Simulation summary

SevenNet-0 (machine-learned potential) run on Cu2FeSn intermetallic (No. 38), at 2 gigapascals finished: mean atomic volume = 13.9 Å³/atom
MACE-MPA-0 (machine-learned potential) run on ordered MgS0.8Se0.2 (No. 160) finished: mean atomic volume = 24.1 Å³/atom